HSE06 on r2SCAN geometries gives an O atom (bonded to 4 In; to 4 In and 1 Zn without the defect; 2.56 Å from the defect) at an O vacancy holding two H (charge +2; as one H on metal and a hydroxyl; the missing O was bonded to 2 In and 1 Ga; nearest metals Ga at 1.9 Å, In at 2.0 Å, In at 2.3 Å, Ga at 3.3 Å and Zn at 3.6 Å) in a-InGaZnO4 (cooling rate 3 K/ps) (remark: such values missed their lab check; a learned potential made the glass; the sign means little, as η is near 1) a C_Q(¹⁷O) of 3.40 MHz.
LAK on r2SCAN geometries gives an O atom (bonded to 2 In, 1 Ga and 1 Zn; 3.75 Å from the defect) at interstitial H (charge +1; as a hydroxyl; nearest metals Zn at 2.5 Å, In at 2.6 Å, Ga at 2.6 Å, In at 3.3 Å and Ga at 3.4 Å) in amorphous 4:2:3 indium-gallium-zinc oxide (remark: such values missed their lab check; a learned potential made the glass; includes a lasting rearrangement of the glass) a C_Q(¹⁷O) of -2.01 MHz.